r²SCAN gives BaBi2O6 in P-31m a V/N of 17.5 A^3/atom.
HSE06 gives HgCd(CN)4 in P-43m a calculated minimum direct band gap of 7.56 eV.
diffusion Monte Carlo on cohesion (with LDA's fixed nodes) predicts that Sc2CBr2 in P-3m1 has an E_coh (DMC) of 5.10 eV/atom.
HSE06 predicts that BiRhTe in P213 has a K_HSE06 of 109 GPa, a modulus of rigidity from HSE06 of 65 GPa and a HSE06 Young's modulus of 163 GPa.
r²SCAN gives KCuMnF6 in Pccm a ρ of 3.64 g/cm^3, a ΔE vs. competing phases of 34 meV atom⁻¹ and a cohesive energy Ec of 4.05 eV/atom.
r2SCAN+rVV10 predicts that Zr3ON3Br in Cmcm has a magnetic moment per atom of 0.00 μ_B/atom.
PBE predicts that SmScSb in I4/mmm has a V/N of 26.8 A^3/atom.
Experimentally, YCl3 (C2/m) has a formation enthalpy of -234.8 kcal/mol (298 K, solution calorimetry). r2SCAN+rVV10 predicts that YCl3 in C2/m has a ΔHf of -2.68 eV/atom.
r²SCAN predicts that RbPbVO4 in P-1 (non-spin-polarized) has a G of 7 GPa and an E of 18 GPa.
r²SCAN gives La2AlAs in Cmcm a ρ of 5.15 g/cm^3, a ΔE vs. competing phases of 55 meV atom⁻¹, a cohesive energy Ec of 4.68 eV/atom and an electronic density of states at the Fermi level N(EF) of 0.68 per eV per atom.
r2SCAN+rVV10 predicts that Mo3Se3S in R-3 has a ρ of 6.28 g/cm^3, a ΔE vs. competing phases of 71 meV atom⁻¹, a cohesive energy Ec of 4.80 eV/atom and an electronic density of states at the Fermi level N(EF) of 0.70 per eV per atom.
PBE predicts that PtSbSe in P2_13 has a ρ of 9.89 g/cm^3, a ΔE vs. competing phases of 10 meV atom⁻¹, a cohesive energy Ec of 4.04 eV/atom and an electronic density of states at the Fermi level N(EF) of 0.46 per eV per atom.
G₀W₀@r2SCAN predicts that Ba2HfSnO6 in P4/mmm has a calculated smallest vertical QP gap minus fundamental QP gap (G₀W₀ without e–h interaction) of 0.06 eV.
r²SCAN gives Y3GaGe in Pnma a ΔHf of -0.78 eV/atom.
PBE predicts that BaZnSn in P6_3/mmc has a ΔHf of -0.54 eV/atom.
r²SCAN gives NaNbSe2 in P-6m2 a calculated minimum direct band gap of 1.29 eV.